{"compound": "Mn2FeSn", "space_group": "F-43m", "method": "DFT-PBEsol", "remark": "doubtful; without LO-TO splitting", "highest-frequency Γ mode without LO–TO splitting [cm-1]": 266}
{"compound": "W-Fe compound W3Fe5", "space_group": "P4/mmm", "method": "MACE-MPA-0 (machine-learned potential)", "modulus of rigidity (Hill average) [GPa]": 63.91, "Hill-averaged Young's modulus [GPa]": 173.4, "elastic tensor component C11 [GPa]": 243.4, "elastic tensor component C12 [GPa]": 200.9, "elastic tensor component C13 [GPa]": 176.1, "elastic tensor component C33 [GPa]": 226.7}
{"compound": "Cs2CaCd2S4", "space_group": "C2/m", "method": "vdW-DF3-opt1", "m_e* [m_e]": 0.27}
{"compound": "Mg3Hf5Zr", "space_group": "Cm", "method": "DFT-PBEsol", "Zr–neighbour distance averaged over the 12 closest atoms [Å]": 3.137, "Hf–neighbour distance averaged over the 12 closest atoms [Å]": 3.133}
{"compound": "strontium magnesium lead sulfide (Sr2MgPbS4)", "space_group": "P2/m", "method": "DFT-PBEsol", "static ε_r": 20.9}
{"compound": "ordered In0.5Al0.5S", "space_group": "Pnma", "method": "DFT-r2SCAN", "heat of formation [eV/atom]": -0.91}
{"compound": "VPtGa2", "space_group": "P4/mmm", "method": "DFT-HSE06", "elastic tensor component C13 [GPa]": 141.8, "elastic tensor component C33 [GPa]": 249.0, "elastic tensor component C44 [GPa]": 58.17, "VRH Poisson's ratio": 0.350, "longitudinal wave velocity of the polycrystalline aggregate [km/s]": 4.825, "v_t (polycrystal) [km/s]": 2.315}
{"compound": "potassium sodium indium fluoride (K2NaInF6)", "space_group": "I4/m", "system": "on the lattice of Rb2NaInF6", "method": "DFT-r2SCAN", "lowest zone-centre optic mode frequency (negative when imaginary) [cm-1]": -39.96}